DFT results

With GGA-PBEsol, we obtain for the bcc W(110) / Si-terminated fluorite NiSi2(111) junction (listed from the bottom up, matched at 15:8 surface cells, strained by up to 2%, each crystal's close-packed rows turned from the last one's by 5°) (remark: the same calculation in r2SCAN missed its lab check; an idealized interface) an adhesion work of NiSi2 atop W of 3.48 J/m2.